{"formula": "diamond (C)", "case": "defect pair of substitutional beryllium and a carbon interstitial (Be_C–Cᵢ), most stable geometry for each charge state", "xc": "HSE06", "remark": "the spin is unsure", "relaxation volume (charge state -2, electron reservoir at the VBM) [Å^3]": 13.6, "relaxation volume (charge state -2, electron reservoir at the CBM) [Å^3]": 11.9, "lower bound over defect orientations of the formation energy change per unit tensile biaxial strain in the (001) plane, charge -2, Fermi level at VBM [meV/%]": -1065, "maximum dE_f/dε over defect orientations for biaxial tensile strain in the (001) plane, q = -2, EF at the VBM [meV/%]": -383, "strain sensitivity of the defect formation energy under [110] uniaxial tensile stress, signed minimum over orientations (q = -2, Fermi level at VBM) [meV/%]": -545, "maximum strain derivative of the defect formation energy over orientations, uniaxial tension along [110], charge state -2, Fermi level at the VBM [meV/%]": -164}